{"formula": "Y4P3Se", "sg": "I4/mmm", "xc": "optB86b-vdW", "V/N [A^3/atom]": 22.7}
{"formula": "ScBr2I", "sg": "P6_3/mmc", "xc": "r2SCAN", "N(E) within ~0.2 eV of EF [states/eV per atom]": 0.764}
{"formula": "BaB2SiSe6", "sg": "P1", "xc": "PET-MAD-S 1.6 (machine-learned potential)", "ΔHf [eV atom⁻¹]": -0.78}
{"formula": "Ta6C5", "sg": "C2/m", "case": "-1% biaxial strain in the (001) plane", "xc": "PBEsol", "remark": "without LO-TO splitting", "highest Γ-point phonon frequency [cm⁻¹]": 735}
{"formula": "Ga3Al3P4Sb2", "sg": "Pmm2", "xc": "PET-MAD-S 1.6 (machine-learned potential)", "K0 [GPa]": 67}
{"formula": "Hf2ZrVN4", "sg": "P-6m2", "xc": "AM05", "V/N [A^3/atom]": 10.7}
{"formula": "Hf2ZrRh", "sg": "P4/mmm", "xc": "HSEsol+SOC", "V/N [A^3/atom]": 19.3}
{"formula": "SrPdP", "sg": "P6_3/mmc", "xc": "r2SCAN", "N(E) within ~0.2 eV of EF [states/eV per atom]": 0.527}